crystal & symmetry & theory & remark & magnetic moment [μB/atom] \\
\hline
Ti$_{5}$Al$_{3}$Bi & I4/mmm & r2SCAN & - & 0.00 \\
Gd2MgZrO6 & R3 & HSE06 & the magnetic order is undecided & 0.00 \\
La$_{3}$ThV$_{4}$O$_{12}$ & Pm & r2SCAN & - & 0.00 \\
SrGa$_{2}$Te$_{4}$ & I422 & r2SCAN+rVV10 & - & 0.00 \\
Nb$_{7}$S$_{12}$F & R3 & r2SCAN+rVV10 & - & 0.00 \\
Hf$_{2}$Si$_{3}$As & Amm2 & r2SCAN & - & 0.00 \\
Hg$_{3}$ScHf$_{5}$N$_{5}$ & P3m1 & r2SCAN & - & 0.00 \\
CaSc$_{2}$Se$_{4}$ & P2/m & r2SCAN+rVV10 & - & 0.00 \\
TaNb2C3 & I4/mmm & r2SCAN & - & 0.00 \\
Cs$_{2}$HfS$_{4}$ & Pbca & r2SCAN+rVV10 & - & 0.00 \\
La$_{2}$GaSe & Cmcm & PBEsol & - & 0.00 \\
V$_{3}$Te$_{2}$Br$_{4}$ & P$\bar{3}$m1 & r2SCAN+rVV10 & - & 0.00 \\